Calculated properties

Task: estimate the DFT-PBEsol result for a neutral La vacancy (next to 1 Cu and 1 O) in La4Cu2O [I4/mmm] (35-atom cell, from the pure elements).
Answer: formation enthalpy 1.92 eV

Task: estimate the AM05 result for a neutral Si vacancy (site 2 of 2) in ZrSi3O8 [Cmmm] (24-atom cell, from the pure elements) (remark: doubtful).
Answer: formation enthalpy 11.97 eV

Q: What does DFT-PBEsol give for the neutral nickel vacancy (site 1 of 4) in monoclinic La₃ScNi₈ [#8] (36-atom supercell, referenced to the pure elements)?
A: The formation enthalpy is 1.52 eV.

Task: estimate the MACE-MPA-0+D3(BJ) (machine-learned potential) result for a neutral Se vacancy (site 4 of 6) in In2Ga2SSe3 [P1] (32-atom cell, from the pure elements).
Answer: formation enthalpy 2.48 eV

Task: estimate the DFT (LDA) result for a neutral K vacancy in K2Te5 [C2/m] (28-atom cell, K-rich) (remark: doubtful: it includes the strain energy of another functional's geometry).
Answer: formation enthalpy 2.64 eV

Task: estimate the HSE06+D3(BJ) result for the neutral nitrogen self-interstitial in monoclinic CaB₂N₄H₁₆ [#12] (69-atom supercell, referenced to the pure elements) (remark: doubtful: it includes the strain energy of another functional's geometry).
Answer: formation enthalpy 0.85 eV

Q: What does DFT-HSE06 give for a neutral Pt vacancy (site 1 of 4) in HfMoPt4Si6 [Pm] (24-atom cell, from the pure elements) (remark: doubtful: it includes the strain energy of another functional's geometry)?
A: The formation enthalpy is 3.26 eV.

Task: estimate the DFT-r2SCAN result for the neutral bromine vacancy (site 1 of 2) in orthorhombic Rb₄AuBr₃ [#65] (32-atom supercell, referenced to the pure elements).
Answer: formation enthalpy 4.38 eV